DFT results

Task: estimate the rev-vdW-DF2 with spin-orbit coupling result for a 5-layer stack of WSe2 in AbA CaC AbA BcB CaC stacking (site letters run upward through the stack, cations lowercase and anions uppercase) (remark: not checked against measurements).
Answer: conduction band minimum at 0.56 of the way along Γ–K relative to the top vacuum level -4.234 eV, projected weight of the lowest-energy conduction band state on layer 1 from the bottom 14 %, projected weight of the lowest-energy conduction band state on layer 2 from the bottom 42 %, projected weight of the lowest-energy conduction band state on layer 3 from the bottom 30 %, projected weight of the lowest-energy conduction band state on layer 4 from the bottom 12 % and projected weight of the lowest-energy conduction band state on layer 5 from the bottom 2 %

Q: What does HSE06 give for the C_O substitutional defect in the W(110)/m-HfO<sub>2</sub>(010)/W(110) heterostructure (1.4 Å from the outermost electrode layer at interface 1, site with 1 Hf + 2 W nearest neighbours, areal density 9.4×10¹³ cm⁻²) (remark: one site in one model; the defect moves or rebonds away from this site)?
A: The electron transfer to the electrode from the defect (QTAIM/Bader), number of electrons is -0.50 and the Bader charge on C is -1.80 e.

Task: estimate the ωB97M-V/SMD//B3LYP-D4 with no outer waters result for the aqueous equilibrium [CrF2(H2O)4]⁺ + F⁻ ⇌ [CrF3(H2O)3] + H2O (remark: this method missed its lab check; the method's mean absolute error on like measurements is 8.1 log units; a structure keeps a stray imaginary mode).
Answer: log K for binding at 25 °C 17.2 and standard reaction Gibbs energy at 25 °C -98.3 kJ/mol

Task: estimate the PBEsol ΔSCF on r2SCAN geometries result for substitutional Zr on the Hf site paired with an O self-interstitial (Zr<sub>Hf</sub>–O<sub>i</sub>) in monoclinic HfO<sub>2</sub> (charge +2, atom: Zr with 7 O at 2.05 to 2.41 Å, part of the defect) (remark: such values missed their lab check, which had only other elements).
Answer: ΔE<sub>B</sub>(Zr 3d) relative to Zr_Hf (q = 0) 0.58 eV